- NbOF in R-3: r2SCAN meta-GGA total magnetic moment per atom 0.11 Bohr magnetons per atom